Within PBEsol, trigonal CdSn₂Se₂Te (space group P3m1, No. 156) ((0001) plane strained biaxially by +1.5%) (remark: without LO-TO splitting) is found to have an ω_max(Γ) of 144 1/cm.
monoclinic CaP₂ (space group P2₁/m, No. 11) was studied in r2SCAN, where its lowest zone-centre optic mode frequency (negative when imaginary) equals 96.84 1/cm.
Within SevenNet-0 (machine-learned potential), tetragonal Pd₅Ni (space group P4/mmm, No. 123) is found to have an elastic stiffness coefficient c44 of 84.19 GPa, a polycrystalline Poisson's ratio ν (Hill average) of 0.363, a polycrystalline longitudinal sound velocity of 4.601 km s⁻¹, a shear sound speed (polycrystalline) of 2.131 km s⁻¹ and a Debye temperature from elastic constants of 291.4 K.
tetragonal YSi₂TaSe₈ (space group I4̄m2, No. 119) was studied in r2SCAN+D3(BJ), where its average electron effective mass equals 0.23 mₑ.
rhombohedral Pb₂Ge₃ (space group R3̄m, No. 166) was studied in PET-MAD-S 1.6 (machine-learned potential) (remark: doubtful: it relaxed to a cell whose proportions differ from the given one's by over 8%), where its average volume per atom equals 29.8 Å3/atom.
Within HSE06, rhombohedral TaNbCo₃Cu (space group R3m, No. 160) ((0001) plane strained biaxially by +3%) is found to have a theoretical band gap of 0.00 eV.
Within HSE06, cubic barium aluminum niobate (Ba₂AlNbO₆) (space group Fm3̄m, No. 225) (at p = 6 GPa) is found to have a theoretical band gap of 4.53 eV.
Within HSE06, B19 TiPt (space group Pmma) (+3.38% shear strain between [100] and [010]) (remark: without LO-TO splitting) is found to have an ω_max(Γ) of 262 1/cm.